1. amorphous SiO2 with 4.1 OH/nm², reaction O-H* + MoCl5 → O-MoCl4* + HCl at a full inhibitor layer of pivalic acid (bound by tBuCOOH + OH* → C5H9O2* + H2O; 2.8 per nm²), less one molecule per cell,, lateral cell area: 1.45 nm²: r2SCAN+rVV10 (remark: one patch of a glass that a learned potential made; the slab has a lower form) transition-state H–Cl distance (reacting atoms) 1.46 angstrom, transition-state Mo–O distance (reacting atoms) 2.00 angstrom, transition-state O–H distance (reacting atoms) 1.32 angstrom, transition-state Mo–Cl distance (reacting atoms) 2.66 angstrom
2. amorphous Al2O3 with 7.2 OH per nm², reaction O-H* + MoO2Cl2 → O-MoO2Cl* + HCl at a full inhibitor layer of hexamethyldisilazane (bound by SiMe3(NHSiMe3) + H* → SiC3H9* + SiC3H11N; 2.7 per nm²), less one molecule per cell,, 1.11 nm² cell: r2SCAN+rVV10 (remark: one patch of a glass that a learned potential made; the slab has a lower form) transition-state H–Cl distance (reacting atoms) 1.43 angstrom, transition-state Mo–O distance (reacting atoms) 1.93 angstrom, transition-state O–H distance (reacting atoms) 1.38 angstrom, transition-state Mo–Cl distance (reacting atoms) 2.85 angstrom